DFT results

Calculations on Re adatom on free-standing graphene with a H-passivated six-atom pore (one ring missing), one H on each of the 6 rim atoms (at the energy maximum along the penetration reaction coordinate) with r2SCAN+rVV10 yield a deformation energy of the sheet of 2.66 eV.
Calculations on Ir adatom on a free-standing graphene sheet with a C monovacancy edged by 3 N dopants, one on each rim site (at the energy maximum along the penetration reaction coordinate) with r2SCAN+rVV10 yield a deformation energy of the sheet of 3.02 eV.
Calculations on Co adatom on a free-standing 1H-MoSe2 monolayer with two neighbouring V_Se2 column vacancies, top and bottom Se missing in each (at the energy maximum along the penetration reaction coordinate) with r2SCAN+rVV10 yield a deformation energy of the sheet of 1.72 eV.
Calculations on single Pt atom on freestanding monolayer 1H-MoSe2 with a V_Mo defect (at the energy maximum along the penetration reaction coordinate) with r2SCAN+rVV10 yield a deformation energy of the sheet of 0.31 eV.
Calculations on one Al atom on free-standing monolayer h-BN with a single B vacancy whose 3 rim atoms are replaced by O (at the energy maximum along the penetration reaction coordinate) with r2SCAN+rVV10 yield a deformation energy of the sheet of 6.57 eV.
With r2SCAN+rVV10, we obtain for Sb adatom on free-standing graphene with a F-passivated six-atom pore (one ring missing), one F on each of the 6 rim atoms (at the energy maximum along the penetration reaction coordinate) (remark: the highest hop lies on one face, not in the crossing) a deformation energy of the sheet of 2.17 eV.
With r2SCAN+rVV10, we obtain for In (single atom) / free-standing pristine 1L 1T-HfSe2 (at the energy maximum along the penetration reaction coordinate) a deformation energy of the sheet of 5.40 eV.
With r2SCAN+rVV10, we obtain for one Ta atom on a free-standing 1H-MoTe2 monolayer with a top-bottom Te vacancy pair at the closest possible separation (at the energy maximum along the penetration reaction coordinate) a deformation energy of the sheet of 3.07 eV.